Computed values

Compound, Symmetry, System, Method, Remark, Result
K₂LiGaF₆ (potassium lithium gallium fluoride), "Fm3̄m, cubic", -, HSE06 hybrid DFT, -, calculated band-gap energy 9.0 eV
O₂P₂Te, "I4/mmm, tetragonal", -, HSE06 hybrid DFT, -, calculated band-gap energy 0.0 eV
ScPd4InGa2, P4/mmm, -, MACE-MPA-0 (machine-learned potential), -, elastic stiffness c44 29.27 GPa; Hill-averaged Poisson ratio 0.429; v_L (polycrystal) 4.017 km s⁻¹; polycrystalline shear wave velocity 1.416 km s⁻¹; Debye temperature Θ_D from the average sound velocity 188.3 K
Cs₂RbNi₃H₉ (cesium rubidium nickel hydride), "R3̄m, rhombohedral", -, MACE-MPA-0 (machine-learned potential), -, volume per atom 14 A^3/atom
Ru-Ni-Al compound RuNi₂Al₃, "P4/mmm, tetragonal", -, r2SCAN meta-GGA, -, ρ_calc 6.726 g/cc; mean NN distance 2.510 Å; cell length a 2.968 Å; unit-cell parameter c 8.393 Å; Ni-site bond length averaged over the 14 nearest neighbours 2.681 Å
Pd-Ag-Al compound Pd₄AgAl₅, "P4/mmm, tetragonal", -, DFT (PBEsol), -, electrical resistivity at 300 K 9 micro-ohm cm
MgHg₂Te₃ (magnesium mercury telluride), "Cmc2₁, orthorhombic", -, r2SCAN meta-GGA, -, volume per atom 35 A^3/atom
W₃Zn₂CdGe₆ (tungsten zinc cadmium germanide), "Fmmm, orthorhombic", -, r2SCAN meta-GGA, without LO-TO splitting, ω_max(Γ) 235 cm⁻¹
LaY₅Cl₆ (lanthanum yttrium chloride), "Cm, monoclinic", -, r²SCAN+D3(BJ), -, bulk modulus 24 GPa
Ba₃Sr₂CaF₆ (barium strontium calcium fluoride), "C2/m, monoclinic", -, r2SCAN meta-GGA, -, max. Γ phonon freq. (computed cell) 291.7 cm⁻¹; ΔH_mix relative to BaCaF₂ (R3̄m) and BaSrF₂ (R3̄m) 1.942 meV/atom
RbInO2, R-3m, +3% uniaxial strain along [0001], HSE06 hybrid DFT, -, calculated E_g^dir 3.630 eV
InGaN2, R3m, -, PET-OMat-S (machine-learned potential), -, volume per atom 14 A^3/atom